Formula  Functional  Remark  Result
amorphous Si63H37 at 1.832 g/cm³  r2SCAN+rVV10  a learned potential made the glass  Young's modulus 55.0 GPa; average CN 3.99; average bond distance 2.349 Å; per-atom formation energy 0.179 eV/atom; pressure (−Tr(σ)/3) 0.39 GPa
melt-quenched amorphous SiCNH (atomic ratio Si:C:N:H = 23:14:13:50, ρ = 1.844 g/cm³)  r2SCAN+rVV10  a learned potential made the glass  Young's modulus 60.8 GPa; average bond distance 1.803 Å; per-atom formation energy -0.314 eV/atom; pressure (−Tr(σ)/3) 1.9 GPa
non-crystalline SiC:H (31 at.% Si, 43 at.% C and 26 at.% H, density 2.373 g/cm³)  r2SCAN+rVV10  a learned potential made the glass  Young's modulus 194 GPa; average bond distance 1.870 Å; per-atom formation energy 0.0788 eV/atom; pressure (−Tr(σ)/3) -1.3 GPa
melt-quenched amorphous silicon-carbon-nitrogen (6 at.% Si, 86 at.% C and 8 at.% N, ρ = 2.513 g/cm³)  r2SCAN+rVV10  a learned potential made the glass  Young's modulus 323 GPa; average CN 3.23; average bond distance 1.514 Å; per-atom formation energy 0.484 eV/atom; pressure (−Tr(σ)/3) -0.43 GPa
amorphous Si36Na30B22Ba12 oxide  r2SCAN+rVV10  a learned potential made the glass  Young's modulus 43.8 GPa; mean cation coordination number 4.65; average bond distance 2.095 Å; per-atom formation energy -2.75 eV/atom
amorphous As12Te60Se28  r2SCAN+rVV10  a learned potential made the glass  Young's modulus 17.9 GPa; average CN 2.24; per-atom formation energy 0.0859 eV/atom
amorphous Si75H25 at 1.991 g/cm³  r2SCAN+rVV10  a learned potential made the glass  Young's modulus 76.0 GPa; average CN 3.99; average bond distance 2.354 Å; per-atom formation energy 0.214 eV/atom; pressure (−Tr(σ)/3) -0.057 GPa
melt-quenched amorphous silicon-boron-nitrogen (15 at.% Si, 60 at.% B and 25 at.% N, ρ = 1.885 g/cm³)  r2SCAN+rVV10  a learned potential made the glass  Young's modulus 140 GPa; average CN 3.93; average bond distance 1.752 Å; per-atom formation energy -0.170 eV/atom; pressure (−Tr(σ)/3) -4.6 GPa